Computed values

| Compound | Symmetry | System | Theory | Remark | Result |
|---|---|---|---|---|---|
| α-cristobalite SiO2(101) with 4.9 single silanols per nm² | - | reaction O-AlH2(NMe3)* + H2O → O-AlH(OH)(NMe3)* + H2 (co-reactant's ligand exchange; following O-H* + AlH3(NMe3) → O-AlH2(NMe3)* + H2; the grafted Al is bonded to one O of the surface), 1.63 nm² cell | r2SCAN+rVV10 | charges from the smooth valence density | atoms-in-molecules (Bader) charge on the reacting aluminum in the activated complex 2.39 e |
| Ga$_{2}$O$_{3}$ with an amorphous structure | - | O atom (neighbours Ga at 1.83 Å (which has 4 O), Ga at 1.87 Å (4 O), Ga at 1.91 Å (5 O); 3.2 Å from the defect) at an O vacancy (charge +2; the missing O was bonded to 3 Ga; nearest metals Ga at 1.8 Å, Ga at 2.1 Å, Ga at 2.4 Å, Ga at 2.8 Å and Ga at 3.3 Å) | LAK with a full core hole on r2SCAN geometries | such values missed their lab check; a learned potential made the glass; the structure isn't a minimum in HSE06; includes a lasting rearrangement of the glass | O K-edge XAS onset shift vs. the same atom in the defect-free structure 0.95 eV; defect-induced shift of the same atom's O K-edge absorption centroid 0.49 eV |
| CuCp adsorbed on Al/Cu-terminated θ-CuAl2(101) | - | - | rev-vdW-DF2 | - | Bader net charge Q$_{ads}$ -1.33 e; work function change upon adsorption at one adsorbate per 1.41 nm² -0.38 eV; largest harmonic frequency of the adsorbed species 3137 cm⁻¹ |
| InP (indium phosphide) | - | arsenic-for-indium substitution ($\mathrm{As_{In}}$), charge +1, spin 1/2, about Td symmetry, nucleus: In with 4 P at 2.55 to 2.61 Å, 2.61 Å from the atom with the most spin, mean of 12 alike | PBEsol on HSE06 geometries | the isotropic part lacks core polarization | ¹¹⁵In isotropic hyperfine constant -3.22 MHz; anisotropic ¹¹⁵In hyperfine interaction constant b (A∥ = a + 2b) 1.50 MHz |
| IrAl | Pm-3m | Ta migration by the vacancy mechanism, on Al's site, paired with a vacancy of Al | DFT-r2SCAN | not checked against measurements; the ideal crystal is unstable in this method; activation energies built on it missed their lab check | 3D migration barrier 4.04 eV; energy of the highest solute–vacancy exchange transition state above the lowest-energy solute–vacancy pair 4.04 eV |
| amorphous In-Zn oxide (In:Zn = 1:2) | - | O atom (bonded to 3 In; 3.17 Å from the defect) at an O vacancy holding two H (charge +2; as one H on metal and a hydroxyl; the missing O was bonded to 2 In and 2 Zn; nearest metals Zn at 1.9 Å, In at 2.4 Å, Zn at 2.7 Å, In at 2.7 Å and Zn at 3.1 Å) | DFT-r2SCAN | not checked against measurements; a learned potential made the glass; without the cell's charged background, about 0.2 eV higher per unit of positive charge; with the core hole its sign may differ | O 1s binding energy shift without final-state effects, relative to the O average in the defect-free film -0.18 eV; initial-state contribution to the O 1s binding energy shift, referenced to the same atom with no defect present -0.03 eV |
| the reaction WCl6(g) + 7/2 SiH3N(CH3)2(g) → WSi2(s) + 3/2 SiCl4(g) + 7/2 HN(CH3)2(g) + 7/2 H2(g) | - | - | CCSD(T) with measured sublimation enthalpies and rev-vdW-DF2's formation energy of the solid | - | Δ$_{r}$H(298 K) -5.18 eV |
| near-interface V_O–F defect in the Al$_{2}$SiO$_{5}$/GaN(0001) stack | - | 1.1 Å from the N-face GaN (000$\bar{1}$) interface (interface 2) into the amorphous Al$_{2}$SiO$_{5}$ | DFT-HSE06 | one site in one model; not checked against measurements | E$_{bind}$(F) referenced to F interstitial 2.7 Å deep in a-Al$_{2}$SiO$_{5}$, E$_{F}$ = E$_{C}$ of GaN, positive for binding 0.34 eV |